Q: What does r2SCAN give for MnSc2Se4 (C2/m)?
A: The electron density-of-states effective mass is 1.6 mₑ, the effective density of states in the conduction band at 300 K is 5.3e+19 per cm³, the energy offset of the next same-spin conduction band is 0.24 eV, the effective mass of a hole (m*<sub>h</sub>) is 0.57 mₑ, the m<sub>dh</sub>* is 0.65 mₑ and the valence-band effective DOS at 300 K is 1.3e+19 per cm³.